Simulation summary

We ran PBEsol on orthorhombic PtRuMoTa [Ama2] (remark: without LO-TO splitting) and found that its highest Γ-point phonon frequency is 282 cm-1. We ran HSE06 on cubic InBa3O [Pm-3m] (biaxially strained by +3% in the (001) plane, cell otherwise fixed) and found that its D(E) averaged from about 0.2 eV below to about 0.2 eV above EF is 0.902 states/eV per atom. We ran r2SCAN on triclinic WNbMo8 [P-1] and found that its mean atomic volume is 15.9 Å3/atom. We ran EAM (force field) on PtCu2Al [I-4m2] (on the lattice of PtNi2Al) and found that its lowest q = 0 optical phonon frequency ν_opt (minus sign if imaginary) is 128.8 cm-1. When monoclinic AuMoSe4 [P2/m] is calculated with HSE06, the ΔHf is -0.15 eV atom⁻¹. We ran vdW-DF2 on orthorhombic WSnCu6Se4S4 [Imm2] and found that its calculated electronic band gap is 0.00 eV. We ran r2SCAN on monoclinic InBi2Te3SeCl [Cm] and found that its ΔHf is -0.47 eV atom⁻¹. When MgCd2S2Te [P3m1] (at 3 GPa) is calculated with PET-OMAD-S (machine-learned potential), the lowest q = 0 optical phonon frequency ν_opt (minus sign if imaginary) is 29.53 cm-1.